Computed values

| formula | symmetry | theory | V_zz(Au) [×10²¹ V/m²] | Au-site field-gradient asymmetry parameter | Au quadrupolar coupling magnitude [MHz] | highest ν_NQR(Au) [MHz] |
|---|---|---|---|---|---|---|
| Ba6AuZn5 | Cmmm | r2SCAN | -5.38 | 0.18 | 71.2 | 35.8 |